Calculated properties

We ran rev-vdW-DF2 on the reaction Ni(tmeda)Cl* + AlH(CH3)2Cl* → Ni(tmeda)(CH3)Cl* + AlH(CH3)Cl* on Al-terminated Ni2Al3(10-11) (tmeda: tetramethylethylenediamine) (remark: this method missed its lab check; the barrier may be far too high, as the path may not begin at the reactant's lowest pose) and found that its reaction barrier referenced to the separately adsorbed reactants is 1.89 eV.

When the reaction Ni(tmeda)Cl2* + Al(N(CH3)2)2* → Ni(tmeda)Cl* + Al(N(CH3)2)2Cl* on Al-terminated NiAl(100) (tmeda: tetramethylethylenediamine) is calculated with rev-vdW-DF2 (remark: this method missed its lab check; the barrier may be far too high, as the path may not begin at the reactant's lowest pose), the reaction barrier referenced to the separately adsorbed reactants is 1.31 eV.

When the reaction Rh(C2H4)2(Cp)* + O* → Rh(C2H4)2* + cyclo[CH(O)CHCHCHCH]* on Rh(100) is calculated with r²SCAN+rVV10//rev-vdW-DF2 (remark: the same calculation in rev-vdW-DF2 missed its lab check; an adsorbate's ring lies on the surface, and has nearly left its metal; the saddle is only one stage's, and another may be higher; DFT didn't follow the whole path), the reaction barrier referenced to the separately adsorbed reactants is 1.43 eV.

We ran RPBE//rev-vdW-DF2 on the reaction Ni(CH2CHCH2)(Cp)* + O* → Ni(Cp)* + CH2CHCH2O* on Ni(111) (remark: the path may rise further; only an estimate, as no saddle converged) and found that its reaction barrier referenced to the separately adsorbed reactants is 0.25 eV.